compound & case & functional & remark & result \\
\hline
monoclinic ZrO₂ & pair made of substitutional Si on the Zr site and a H interstitial, charge -1, C1 symmetry & RPBE at r²SCAN's lattice & - & d(Si–H) at the defect 1.409 Å \\
Si(100)-(2×1), with one H on each dimer atom & surface Si atom (bonded to H and 2 Si, and to O of the adsorbate; 0.1 Å above the adsorbate-free surface's top heavy atom; one of 2 alike) beside reacted N2O (split into N2 (with no bond to the surface) and O (on Si)), coverage 0.85 per nm² & r²SCAN+rVV10 & other products may be lower & bonded Si–H distance 1.49 Å; silicon–silicon bond length 2.35 Å; length of the Si-O bond to the adsorbed species 1.66 Å \\
gaseous neopentasilane (Si5H12) & Si atom (bonded to 3 H and Si; one of 4 alike), isolated molecule & r²SCAN+rVV10 & - & bonded Si–H distance 1.49 Å; silicon–silicon bond length 2.34 Å \\
Si₀.₅Ge₀.₅(100)-(2×1):H with one H per dimer atom & Si atom (in ClH2Si; bonded to 2 H and Cl, and to Si of the surface) of the adsorbed product of the step Si-H* + SiH2Cl2 → Si-SiH2Cl* + HCl, coverage 0.82 per nm² & r²SCAN+rVV10 & one random arrangement of the alloy; the product may have lower forms & bonded Si–H distance 1.48 Å; bonded Si–Cl distance 2.07 Å; Si–Si bond length to the surface 2.33 Å; height h above the top non-H atom of the adsorbate-free slab 2.1 Å \\
amorphous InGaZnO₄ surface with OH at an areal density of 6.9 nm⁻² & Si atom (bonded to 2 H and 2 Cl, and to O of the surface) of intact adsorbed SiH2Cl2, coverage 0.86 per nm² & r²SCAN+rVV10 & one small patch, and a learned potential made the glass; the surface is metastable, as it has a lower form; at best metastable, as a reacted form is lower & bonded Si–H distance 1.47 Å; shortest Si–Cl bond 2.11 Å; longest Si–Cl bond length 2.32 Å; Si–O bond length to the surface 1.84 Å; height h above the top non-H atom of the adsorbate-free slab 0.7 Å \\
bare, unpassivated NiSi(010) (space group No. 62, Pnma setting, b shortest) & surface Si atom (bonded to H, 4 Ni and Si; 0.1 Å above the adsorbate-free surface's top heavy atom; one of 2 alike) beside reacted H2Se (split into Se (on Ni and Si) and 2 × H (on Si)), coverage 0.89 per nm² & r²SCAN+rVV10 & the thin slab distorts; the surface is metastable, as it has a lower form; other products may be lower & bonded Si–H distance 1.50 Å; shortest Si–Ni bond 2.28 Å; longest Si–Ni bond length 2.45 Å; silicon–silicon bond length 2.47 Å \\
bare Ru(0001) slab & Si atom (in C4H10NSi; bonded to H and N, and to 3 Ru of the surface) of reacted SiH3(NEt2) (split into C4H10NSi (on Ru) and 3 × H (on Ru)), coverage 0.99 per nm² & r²SCAN+rVV10 & other products may be lower & bonded Si–H distance 1.50 Å; bonded Si–N distance 1.82 Å; shortest Si–Ru_surf bond distance 2.34 Å; longest Si–Ru(surf) bond length 2.67 Å; height h above the top non-H atom of the adsorbate-free slab 1.9 Å \\
hydroxylated alpha-phase Al₂O₃ (0001) with 15.3 × 10¹⁴ bridging OH groups per cm² & Si atom (in SiH3; bonded to 3 H, and to O of the surface) of the adsorbed product of the step O-H* + Si2H6 → O-SiH3* + SiH4, coverage 0.73 per nm² & r²SCAN+rVV10 & the product may have lower forms & bonded Si–H distance 1.49 Å; Si–O bond length to the surface 1.63 Å; height h above the top non-H atom of the adsorbate-free slab 1.7 Å \\
hydroxyl-covered monoclinic HfO₂(-111) with OH densities of 2.3 nm⁻² (terminal) and 2.3 nm⁻² (bridging) & Si atom (bonded to 3 H and Si) of intact adsorbed Si2H6, coverage 0.76 per nm² & r²SCAN+rVV10 & - & bonded Si–H distance 1.49 Å; silicon–silicon bond length 2.34 Å; height h above the top non-H atom of the adsorbate-free slab 1.7 Å \\
CoSi₂(111) without adsorbates, its outer trilayer consisting of one Co plane between two Si planes & Si atom (bonded to 2 H and 2 I) of intact adsorbed SiH2I2, coverage 0.91 per nm² & r²SCAN+rVV10 & at best metastable, as a reacted form is lower & bonded Si–H distance 1.48 Å; shortest Si–I bond 2.42 Å; longest Si–I bond length 2.53 Å; height h above the top non-H atom of the adsorbate-free slab 3.3 Å \\
amorphous SiO₂ surface with OH at an areal density of 4.1 nm⁻² & Si atom (in SiH; bonded to H, and to 3 O of the surface) of the adsorbed product of the step O-H* + (O)2SiHCl* → (O)3SiH* + HCl (earlier: SiHCl3 binds at O-H and loses Cl as HCl, then the grafted group loses Cl as HCl to another O-H), coverage 0.69 per nm² & r²SCAN+rVV10 & one small patch, and a learned potential made the glass; the surface is metastable, as it has a lower form; the product may have lower forms & bonded Si–H distance 1.46 Å; shortest Si–O_surf bond distance 1.65 Å; longest Si–O(surf) bond length 1.66 Å; height h above the top non-H atom of the adsorbate-free slab -0.3 Å \\
Mo(110) with half a monolayer of O adsorbed at three-fold hollows in a (2×1) pattern & Si atom (bonded to 3 H and N; Si-N 1.75 Å) of intact adsorbed trisilylamine, coverage 0.89 per nm² & r²SCAN+rVV10 & at best metastable, as a reacted form is lower & bonded Si–H distance 1.48 Å; height h above the top non-H atom of the adsorbate-free slab 2.8 Å \\
bare NiAl(110) surface & Si atom (bonded to 2 H, and to 2 Ni of the surface) of intact adsorbed SiH4, coverage 1.08 per nm² & r²SCAN+rVV10 & partly dissociated, with a bond stretched by over 18% & bonded Si–H distance 1.49 Å; Si–Ni bond length to the surface 2.30 Å; height h above the top non-H atom of the adsorbate-free slab 1.9 Å \\
bare RuAl(110) surface & Si atom (bonded to 3 H and Cl) of intact adsorbed SiH3Cl, coverage 1.00 per nm² & r²SCAN+rVV10 & at best metastable, as a reacted form is lower & bonded Si–H distance 1.48 Å; bonded Si–Cl distance 2.09 Å; height h above the top non-H atom of the adsorbate-free slab 3.5 Å \\
bare Rh(111) & Si atom (in SiH; bonded to H, and to 3 Rh of the surface) of reacted SiH3 (split into SiH (on Rh) and 2 × H (on Rh)), coverage 1.01 per nm² & r²SCAN+rVV10 & other products may be lower & bonded Si–H distance 1.49 Å; Si–Rh bond length to the surface 2.28 Å; height h above the top non-H atom of the adsorbate-free slab 1.7 Å \\
bare TiN(100) & Si atom (in ClH2Si; bonded to 2 H and Cl, and to Ti of the surface) of reacted SiH2Cl2 (split into ClH2Si (on Ti) and Cl (on Ti)), coverage 0.86 per nm² & r²SCAN+rVV10 & other products may be lower & bonded Si–H distance 1.50 Å; bonded Si–Cl distance 2.25 Å; Si–Ti bond length to the surface 2.63 Å; height h above the top non-H atom of the adsorbate-free slab 2.5 Å \\